Calculated properties

Al4P3Sb (Amm2), +1% uniaxial strain along [100] by AM05 => calculated band-gap energy 0.46 eV
trigonal TiVTaS<sub>6</sub> (P3m1, no. 156) by DFT (PBEsol) => calculated band-gap energy 0.00 eV
tetragonal Ru<sub>3</sub>AgCu<sub>2</sub> (P4/mmm, no. 123) by HISS+SOC => calculated band-gap energy 0.00 eV
CaNi4S8 (R-3m) by HSE03 => calculated band-gap energy 0.00 eV
B7P2As3Sb2 (R3m), +2.4% biaxial strain in the (11-20) plane by CAM-B3LYP => calculated band-gap energy 3.58 eV
Ta2Ru (P4/mmm) by HSE06 hybrid DFT => calculated band-gap energy 0.00 eV
monoclinic Cs<sub>2</sub>CaCd<sub>2</sub>Se<sub>4</sub> (C2/m, no. 12) by evGW0@r2SCAN => calculated band-gap energy 2.99 eV
tetragonal CaSnAs<sub>2</sub> (I-42d, no. 122) by DFT (PBEsol) => calculated band-gap energy 0.56 eV
In2GaAl3P6 (P-4m2) by r2SCAN meta-GGA => calculated band-gap energy 1.89 eV
Mg2NF (I41/amd), +2% biaxial strain in the (110) plane by GLLB-SC => calculated band-gap energy 4.57 eV
hexagonal Ge<sub>2</sub>Si<sub>3</sub> (P6<sub>3</sub>/mmc, no. 194) by HSE06 hybrid DFT => calculated band-gap energy 0.00 eV
tetragonal LaTiN<sub>2</sub> (P4/mmm, no. 123), in the unit cell of LaMoN<sub>2</sub> by DFT-LDA => calculated band-gap energy 0.00 eV